{"formula": "2H-WSe₂", "sg": "P6₃/mmc", "case": "vanadium-for-W substitution", "xc": "DD-RSH-CAM", "remark": "not converged with the cell's size; this method missed its lab check on levels", "zero-phonon transition energy for electron capture by the q = 0 defect [eV]": 1.15, "dFC (electron capture, initial charge state 0) [eV]": 0.01, "photoluminescence peak energy for radiative recombination of a conduction-band electron with the defect in charge state 0 [eV]": 1.14, "PL FWHM (300 K, electron capture, initial charge 0) [eV]": 0.05}
{"formula": "4H-SiC", "case": "Nb-for-Si substitution, on the 2a site with 4 C neighbours at a mean 1.88 Å", "xc": "r2SCAN with HSE06 band edges", "E_ZPL (hole capture, initial charge 0) [eV]": 2.26, "E_rel (h⁺ capture at q = 0) [eV]": 0.36, "mean energy of the phonons coupled to hole capture by a centre of charge 0 [meV]": 84, "lower bound on the Huang–Rhys factor S for hole capture in charge state 0": 4.3, "classical barrier for nonradiative hole capture in charge state 0 [eV]": 2.50, "full width at half maximum of the emission band at 300 K for hole capture at charge 0 [eV]": 0.43}